Formula; Space group; Theory; Volume [Å³ per atom]
tetragonal C5H12Te4; I-4; r2SCAN+rVV10; 14.5